Calculated properties

Compound & Method & Remark & Result \\
\hline
a single Nb adatom on monolayer WS2 & transition-state theory on HSE06//r2SCAN+rVV10 with r2SCAN+rVV10's prefactor & the same calculation in r2SCAN+rVV10 missed its lab check on barriers; the adatom is metastable, as it's lower once it enters or rearranges the surface & adatom hop rate per path along the easy diffusion direction at 25 °C 860 s⁻¹; adatom hop rate per path along the easy diffusion direction at 100 °C 93000 s⁻¹; adatom hop rate per path along the easy diffusion direction at 250 °C 2e+07 s⁻¹; adatom hop rate per path along the easy diffusion direction at 400 °C 3.8e+08 s⁻¹ \\
Pt monomer on Rh(111) & transition-state theory on r2SCAN+rVV10 with PBEsol's prefactor & this method missed its lab check on barriers; the slab's magnetism may be an artefact & adatom hop rate per path along the easy diffusion direction at 25 °C 6.2e+08 s⁻¹; adatom hop rate per path along the easy diffusion direction at 100 °C 3e+09 s⁻¹; adatom hop rate per path along the easy diffusion direction at 250 °C 1.8e+10 s⁻¹; adatom hop rate per path along the easy diffusion direction at 400 °C 4.7e+10 s⁻¹ \\
a single W adatom on Mo(110) with Zn in a quarter of its top layer & transition-state theory on PBEsol with r2SCAN+rVV10's prefactor & not checked against measurements; the added element's arrangement is assumed & adatom hop rate per path along the easy diffusion direction at 25 °C 6.1e-17 s⁻¹; adatom hop rate per path along the easy diffusion direction at 100 °C 3.3e-11 s⁻¹; adatom hop rate per path along the easy diffusion direction at 250 °C 0.00011 s⁻¹; adatom hop rate per path along the easy diffusion direction at 400 °C 0.47 s⁻¹ \\
single Ga adatom on Si(100)-(2×1):Cl (1 Cl per Si dimer atom) & transition-state theory on r2SCAN+rVV10 & this method missed its lab check on barriers; may depend on the cell and k-mesh & adatom hop rate per path along the easy diffusion direction at 25 °C 180000 s⁻¹; adatom hop rate per path along the easy diffusion direction at 100 °C 4e+06 s⁻¹; adatom hop rate per path along the easy diffusion direction at 250 °C 1.4e+08 s⁻¹; adatom hop rate per path along the easy diffusion direction at 400 °C 9.7e+08 s⁻¹ \\
Y monomer on Ti(0001) & transition-state theory on r2SCAN+rVV10 with PBEsol's prefactor & this method missed its lab check on barriers; only a scale, as the barrier is under 3 kT & adatom hop rate per path along the easy diffusion direction at 25 °C 6.4e+10 s⁻¹; adatom hop rate per path along the easy diffusion direction at 100 °C 1.1e+11 s⁻¹; adatom hop rate per path along the easy diffusion direction at 250 °C 2.1e+11 s⁻¹; adatom hop rate per path along the easy diffusion direction at 400 °C 3e+11 s⁻¹ \\
single adsorbed silver atom on (0001)-oriented ruthenium strained 3% in biaxial tension & transition-state theory on PBEsol with r2SCAN+rVV10's prefactor & not checked against measurements; only a scale, as the barrier is under 3 kT & adatom hop rate per path along the easy diffusion direction at 100 °C 8.6e+10 s⁻¹; adatom hop rate per path along the easy diffusion direction at 250 °C 1.8e+11 s⁻¹; adatom hop rate per path along the easy diffusion direction at 400 °C 2.8e+11 s⁻¹ \\
a single W adatom on W(110) with Au in a quarter of its top layer & transition-state theory on r2SCAN+rVV10 & not checked against measurements; the added element's arrangement is assumed & adatom hop rate per path along the easy diffusion direction at 25 °C 8.7e-18 s⁻¹; adatom hop rate per path along the easy diffusion direction at 100 °C 7.3e-12 s⁻¹; adatom hop rate per path along the easy diffusion direction at 250 °C 4.1e-05 s⁻¹; adatom hop rate per path along the easy diffusion direction at 400 °C 0.22 s⁻¹ \\
Au monomer on Pt(100) & transition-state theory on PBEsol with r2SCAN+rVV10's prefactor & the same calculation in r2SCAN+rVV10 missed its lab check on barriers & adatom hop rate per path along the easy diffusion direction at 25 °C 1.0 s⁻¹; adatom hop rate per path along the easy diffusion direction at 100 °C 300 s⁻¹; adatom hop rate per path along the easy diffusion direction at 250 °C 200000 s⁻¹; adatom hop rate per path along the easy diffusion direction at 400 °C 7.1e+06 s⁻¹ \\